DFT results

Cs3BrI2 (I4/mmm, #139); SevenNet-l3i5 (machine-learned potential); shear modulus (Hill average) 2.50 GPa; Young's modulus (Hill average) 6.77 GPa; elastic constant C11 10.98 GPa; elastic constant C12 9.34 GPa; elastic constant C13 2.26 GPa; elastic constant C33 18.83 GPa
Al2InBSb4 (P3m1, #156); PET-MAD-S 1.6 (machine-learned potential); shear modulus (Hill average) 28.75 GPa; Young's modulus (Hill average) 73.23 GPa; elastic constant C11 88.04 GPa; elastic constant C12 33.63 GPa; elastic constant C13 29.58 GPa; elastic constant C33 128.9 GPa
B2 AlPt; PET-OMat-S (machine-learned potential); shear modulus (Hill average) 31.22 GPa; Young's modulus (Hill average) 88.60 GPa; elastic constant C11 191.5 GPa; elastic constant C12 176.8 GPa; elastic constant C44 72.56 GPa; Poisson's ratio (Hill average) 0.419
Cu2NbZr (Pmma, #51); PET-OMat-S (machine-learned potential); shear modulus (Hill average) 25.82 GPa; Young's modulus (Hill average) 72.71 GPa
disodium metasilicate (Cmc21, #36); GGA-PBE; shear modulus (Hill average) 34.98 GPa; Young's modulus (Hill average) 88.08 GPa
HgCd3Se2Te2 (P3m1, #156); Stillinger-Weber (force field); shear modulus (Hill average) 22.23 GPa; Young's modulus (Hill average) 57.66 GPa; elastic constant C11 77.72 GPa; elastic constant C12 32.79 GPa; elastic constant C13 30.06 GPa; elastic constant C33 83.91 GPa
NiCoF4 (Cmmm, #65); SevenNet-0 (machine-learned potential); shear modulus (Hill average) 25.97 GPa; Young's modulus (Hill average) 71.24 GPa
Ga4Se3S (P3m1, #156); PET-OMat-S+D3(BJ) (machine-learned potential); shear modulus (Hill average) 18.85 GPa; Young's modulus (Hill average) 47.28 GPa; elastic constant C11 95.20 GPa; elastic constant C12 27.03 GPa; elastic constant C13 8.95 GPa; elastic constant C33 40.22 GPa
GeScInTe4 (Cmme, #67); PET-MAD-S 1.6 (machine-learned potential); shear modulus (Hill average) 22.02 GPa; Young's modulus (Hill average) 56.06 GPa; highest zone-centre vibration of the computed cell 230.6 cm⁻¹; energy relative to the I-4m2 order -2.883 meV/atom
AlCuC2O6 (R-3, #148); GGA-PBEsol; shear modulus (Hill average) 24.81 GPa; Young's modulus (Hill average) 69.21 GPa; elastic constant C11 262.0 GPa; elastic constant C12 89.79 GPa; elastic constant C13 59.85 GPa
KCsTe (F-43m, #216); PET-OMAD-S+D3(BJ) (machine-learned potential); shear modulus (Hill average) 4.37 GPa; Young's modulus (Hill average) 11.85 GPa; elastic constant C11 21.01 GPa; elastic constant C12 10.10 GPa; elastic constant C44 3.76 GPa